When tetragonal MgCdZn2S4 (I-42m, no. 121) (temperature: 300) is calculated with DFT-HSE06, the HSE06 BTE lattice thermal conductivity κ_L in the best-conducting direction at room temperature is 11.91 W/mK, the average isotopically pure lattice thermal conductivity at room temperature (BTE, HSE06) is 12.18 W/mK, the HSE06-BTE ratio of four-phonon to total scattering for heat-conducting modes at room temperature is 11.9 %, the mean free path above which phonons carry half of the heat at room temperature (Boltzmann transport, HSE06) is 232.8 nm, the κ_lat (a axis, 300 K, HSE06 BTE) is 11.91 W/mK and the BTE-calculated LTC along the b axis at room temperature using HSE06 is 11.91 W/mK. We ran DFT-HSE06 on tetragonal ZnAl2GeN4 (I-42m, no. 121) and found that its calculated direct gap E_g^dir is 4.25 eV. When a (10-10) slab of hexagonal Ta2Co3Si (P6_3/mmc, no. 194) is calculated with DFT-r2SCAN, the vacuum work function is 4.96 eV. We ran linear response in r²SCAN on CrB-type ScSi (Cmcm, no. 63) and found that its electron-phonon coupling constant λ is 0.24.